Computed values

| formula | space group | case | theory | remark | result |
|---|---|---|---|---|---|
| Cu$_4$Y | I4/mmm | - | DFT (LDA) | - | D(E) averaged from about 0.4 eV below to about 0.4 eV above E$_F$ 0.445 states/eV per atom |
| D022 TiAl3 | I4/mmm | - | r²SCAN-L | - | D(E) averaged from about 0.4 eV below to about 0.4 eV above E$_F$ 0.449 states/eV per atom |
| CSb$_3$Zr$_5$ | P6$_3$/mcm | neutral interstitial oxygen (O$_\text{i}$), 36-site supercell | DFT-HSE06 | - | D(E) averaged from about 0.4 eV below to about 0.4 eV above E$_F$ 0.412 states/eV per atom |
| BiSb$_4$Sc$_5$ | Immm | - | optB88-vdW | - | D(E) averaged from about 0.4 eV below to about 0.4 eV above E$_F$ 0.211 states/eV per atom |
| AlC$_2$Ta$_2$Zr$_3$ | P3m1 | neutral vacancy on the zirconium sublattice (V$_\text{Zr}$) (site 3 of 3), 32-site supercell | DFT-r2SCAN | - | D(E) averaged from about 0.4 eV below to about 0.4 eV above E$_F$ 0.576 states/eV per atom |
| Bi$_2$O$_2$Te (bismuth oxytelluride) | I4/mmm | - | DFT-r2SCAN | - | D(E) averaged from about 0.4 eV below to about 0.4 eV above E$_F$ 0.048 states/eV per atom |
| P$_4$Ru$_6$Y | P-6m2 | neutral ruthenium-on-phosphorus antisite defect (Ru$_\text{P}$) (9-fold site), 33-site supercell | optB88-vdW | doubtful: the average over energy may be far from the value at the Fermi level itself, and can even change the other way | D(E) averaged from about 0.4 eV below to about 0.4 eV above E$_F$ 0.435 states/eV per atom |
| InLa$_2$Rh$_4$Sn$_3$ | P-4m2 | neutral interstitial indium (In$_\text{i}$), 30-site supercell | DFT-PBEsol | - | D(E) averaged from about 0.4 eV below to about 0.4 eV above E$_F$ 0.602 states/eV per atom |
| C$_5$Ta$_2$Zr$_4$ | C2/m | - | DFT-HSE06 | - | D(E) averaged from about 0.4 eV below to about 0.4 eV above E$_F$ 0.236 states/eV per atom |
| Mo3VS5Se3 | P3m1 | - | DFT (LDA) | - | D(E) averaged from about 0.4 eV below to about 0.4 eV above E$_F$ 0.182 states/eV per atom; spin polarisation in the vicinity of the Fermi level -9.75 %; highest spin magnetic moment among all atomic sites 0.734 Bohr magnetons |
| Ca$_5$Pd$_2$ | P-1 | - | DFT-r2SCAN | - | D(E) averaged from about 0.4 eV below to about 0.4 eV above E$_F$ 0.572 states/eV per atom |
| RhCu7 | Fm-3m | neutral N interstitial, 32-atom cell | DFT-PBEsol | - | D(E) averaged from about 0.4 eV below to about 0.4 eV above E$_F$ 0.399 states/eV per atom |
| In$_2$S$_4$Sc | Imma | neutral scandium-on-indium antisite defect (Sc$_\text{In}$) (4-fold site), 28-site supercell | r²SCAN+SOC | - | D(E) averaged from about 0.4 eV below to about 0.4 eV above E$_F$ 0.387 states/eV per atom |
| Ga$_9$YZr$_2$ | P4/mmm | - | DFT-r2SCAN | doubtful | D(E) averaged from about 0.4 eV below to about 0.4 eV above E$_F$ 0.359 states/eV per atom |
| Al$_4$Cu$_4$Ta$_3$W | Cm | hafnium atom occupying a tantalum lattice site (Hf$_\text{Ta}$) (next to 7 Al, 5 Cu, 1 Ta and 3 W), substituted fraction x = 1/9 | DFT-r2SCAN | - | D(E) averaged from about 0.4 eV below to about 0.4 eV above E$_F$ 0.420 states/eV per atom |
| B$_2$Nb$_3$ | P4/mbm | gallium atom occupying a boron lattice site (Ga$_\text{B}$), substituted fraction x = 1/12 | SCAN+rVV10 | - | D(E) averaged from about 0.4 eV below to about 0.4 eV above E$_F$ 0.314 states/eV per atom |